Formula  Case  Theory  Remark  Result
amorphous gallium-zinc oxide (5:1 Ga:Zn)  Ga atom (bonded to 5 O; 3.90 Å from the defect) at interstitial H (charge +1; as a hydroxyl; nearest metals Ga at 2.4 Å, Ga at 2.5 Å, Ga at 2.9 Å, Ga at 3.1 Å and Zn at 3.3 Å)  r2SCAN meta-GGA  such values missed their lab check; a learned potential made the glass; the sign means little, as η is near 1  ⁷¹Ga QCC (C_Q) 20.0 MHz; quadrupolar asymmetry parameter ηQ 0.98
amorphous phase of In-Ga-Zn-O with 2:1:1 cation stoichiometry  Ga atom (bonded to 4 O; 3.45 Å from the defect) at an O vacancy with one H 2.1 Å away (charge -1; as H on metal; the missing O was bonded to 2 In and 1 Ga; the metals nearest to the vacant site are Ga at 1.5 Å, In at 1.7 Å, In at 2.3 Å, Ga at 3.8 Å and In at 3.9 Å)  HSE06 on r2SCAN geometries  such values missed their lab check; a learned potential made the glass; metals trap two of the electrons, and in HSE06 such forms are almost never as stable as charge +1  ⁷¹Ga QCC (C_Q) 20.5 MHz
amorphous Ga-Zn oxide (Ga:Zn = 1:1)  Ga atom (bonded to 4 O at 1.81 to 1.90 Å) (the 2nd highest in coupling of 3 such), defect-free, quenched sample 3  r2SCAN meta-GGA  such values missed their lab check; a learned potential made the glass; the sign means little, as η is near 1  ⁷¹Ga QCC (C_Q) 15.6 MHz; quadrupolar asymmetry parameter ηQ 0.97
amorphous phase of In-Ga-Zn-O with 3:2:1 cation stoichiometry  Ga atom (bonded to 4 O at 1.82 to 1.91 Å), defect-free, quenched sample 5  r2SCAN meta-GGA  such values missed their lab check; a learned potential made the glass  ⁷¹Ga QCC (C_Q) -17.4 MHz; quadrupolar asymmetry parameter ηQ 0.56
amorphous phase of In-Ga-Zn-O with 1:3:2 cation stoichiometry  Ga atom (bonded to 4 O; 3.65 Å from the defect) at an O vacancy (charge 0; the missing O was bonded to 2 Ga and 2 Zn; nearest metals Zn at 1.5 Å, Ga at 1.5 Å, Zn at 2.3 Å, Ga at 2.3 Å and Ga at 3.5 Å)  LAK on r2SCAN geometries  such values missed their lab check; a learned potential made the glass  ⁷¹Ga QCC (C_Q) -15.4 MHz
amorphous gallium-zinc oxide (2:1 Ga:Zn)  Ga atom (bonded to 4 O; 3.20 Å from the defect) at an O vacancy (charge +2; the missing O was bonded to 2 Ga and 1 Zn; nearest metals Zn at 2.6 Å, Zn at 3.0 Å, Ga at 3.1 Å, Ga at 3.2 Å and Ga at 3.6 Å)  r2SCAN meta-GGA  such values missed their lab check; a learned potential made the glass  ⁷¹Ga QCC (C_Q) 14.9 MHz; quadrupolar asymmetry parameter ηQ 0.55
amorphous gallium-zinc oxide (1:2 Ga:Zn)  Ga atom (bonded to 4 O; 3.48 Å from the defect) at interstitial H (charge +1; as a hydroxyl; nearest metals Ga at 2.5 Å, Zn at 2.6 Å, Zn at 2.7 Å, Ga at 2.8 Å and Zn at 3.0 Å)  HSE06 on r2SCAN geometries  such values missed their lab check; a learned potential made the glass; includes a lasting rearrangement of the glass  ⁷¹Ga QCC (C_Q) 12.7 MHz
Ga2O3 (amorphous)  Ga atom (bonded to 5 O; 3.87 Å from the defect) at an O vacancy (charge 0; the missing O was bonded to 3 Ga; nearest metals Ga at 1.4 Å, Ga at 1.5 Å, Ga at 2.8 Å, Ga at 3.2 Å and Ga at 3.3 Å)  LAK on r2SCAN geometries  such values missed their lab check; a learned potential made the glass  ⁷¹Ga QCC (C_Q) 10.9 MHz
amorphous InGaZnO4 (cooled at 3 K/ps)  Ga atom (bonded to 5 O; 1.63 Å from the defect) at an O vacancy (charge +2; the missing O was bonded to 3 Ga; nearest metals Ga at 1.6 Å, Ga at 2.1 Å, Ga at 2.7 Å, Ga at 2.7 Å and In at 3.2 Å)  HSE06 on r2SCAN geometries  such values missed their lab check; a learned potential made the glass; includes a lasting rearrangement of the glass  ⁷¹Ga QCC (C_Q) -11.0 MHz
amorphous phase of In-Ga-Zn-O with 2:1:3 cation stoichiometry  Ga atom (bonded to 4 O at 1.82 to 1.90 Å) (the higher in coupling of 2 such), defect-free, quenched sample 7  r2SCAN meta-GGA  such values missed their lab check; a learned potential made the glass  ⁷¹Ga QCC (C_Q) 19.5 MHz; quadrupolar asymmetry parameter ηQ 0.38
amorphous phase of In-Ga-Zn-O with 1:1:2 cation stoichiometry  Ga atom (neighbours O at 1.84, 1.85 and 1.88 Å; H at 1.52 Å; nearest metal In at 2.94 Å; 1.52 Å from the defect) at an O vacancy with one H 3.7 Å away (charge -1; as H on metal; the missing O was bonded to 2 Ga and 1 Zn; the metals nearest to the vacant site are Zn at 1.4 Å, In at 1.9 Å, Zn at 2.3 Å, Ga at 3.0 Å and Zn at 3.3 Å)  HSE06 on r2SCAN geometries  such values missed their lab check; a learned potential made the glass; metals trap two of the electrons, and in HSE06 such forms are almost never as stable as charge +1  ⁷¹Ga QCC (C_Q) -30.0 MHz; quadrupolar asymmetry parameter ηQ 0.76
amorphous In-Ga oxide (In:Ga = 1:5)  Ga atom (bonded to 5 O at 1.91 to 2.17 Å), defect-free, quenched sample 8  r2SCAN meta-GGA  such values missed their lab check; a learned potential made the glass  ⁷¹Ga QCC (C_Q) 16.5 MHz; quadrupolar asymmetry parameter ηQ 0.88